Calculations on Rh2GeAs (Pmn21) with r2SCAN meta-GGA yield a permittivity at 633 nm (ε1) of 12 and a permittivity at 633 nm (ε2) of 22.
With r²SCAN+rVV10, we obtain for SnAs₂Po₄ (#166) a permittivity at 633 nm (ε1) of -42 and a permittivity at 633 nm (ε2) of 24.
With r2SCAN meta-GGA, we obtain for Fe₃Ta₂Y (#123) a permittivity at 633 nm (ε1) of 3.8 and a permittivity at 633 nm (ε2) of 22.
Calculations on manganese disilicide (#123) with r2SCAN meta-GGA yield a permittivity at 633 nm (ε1) of 19 and a permittivity at 633 nm (ε2) of 15.
With r2SCAN meta-GGA, we obtain for PdRhTiMg (#216) a permittivity at 633 nm (ε1) of 2.2 and a permittivity at 633 nm (ε2) of 16.
Calculations on RhCeSi₃ (#107) with r2SCAN meta-GGA yield a permittivity at 633 nm (ε1) of -0.45 and a permittivity at 633 nm (ε2) of 25.
Calculations on VTi₅C₃ (#12) with r2SCAN meta-GGA yield a permittivity at 633 nm (ε1) of 5.3 and a permittivity at 633 nm (ε2) of 17.
Calculations on Co₂YCaSi₄ (#38) with r2SCAN meta-GGA yield a permittivity at 633 nm (ε1) of -0.30 and a permittivity at 633 nm (ε2) of 11.
With r2SCAN meta-GGA, we obtain for Ga₅Rh₄Mn (#123) a permittivity at 633 nm (ε1) of 1.0 and a permittivity at 633 nm (ε2) of 15.
Calculations on Rh₃Ca₂Ge (#166) with r2SCAN meta-GGA yield a permittivity at 633 nm (ε1) of -7.0 and a permittivity at 633 nm (ε2) of 22.
With r2SCAN meta-GGA, we obtain for RhOsCsP₂ (#119) a permittivity at 633 nm (ε1) of 11 and a permittivity at 633 nm (ε2) of 12.
With r2SCAN meta-GGA, we obtain for Cu₂PrSi₂ (#139) a permittivity at 633 nm (ε1) of 0.30 and a permittivity at 633 nm (ε2) of 20.
Calculations on Sr2Zn2GeSi (P-6m2) with r2SCAN meta-GGA yield a permittivity at 633 nm (ε1) of 8.3 and a permittivity at 633 nm (ε2) of 24.
Calculations on ZnIr₃Ca₂Si₄ (#115) with r2SCAN meta-GGA yield a permittivity at 633 nm (ε1) of -13 and a permittivity at 633 nm (ε2) of 13.
Calculations on VMo3Ga2C2 (P3m1) with r2SCAN meta-GGA yield a permittivity at 633 nm (ε1) of 3.9 and a permittivity at 633 nm (ε2) of 14.
Calculations on AuAg₃Ba₄ (#25) with r2SCAN meta-GGA yield a permittivity at 633 nm (ε1) of -4.1 and a permittivity at 633 nm (ε2) of 8.0.